First-principles data

With B3LYP, we obtain for Sn2SiTeSe2S (Cm, monoclinic) (remark: doubtful: it includes the strain energy of another functional's geometry) an energy of mixing from Sn2SiSe3S and Sn2SiTe3S in the Cm structure of -7.046 meV/atom.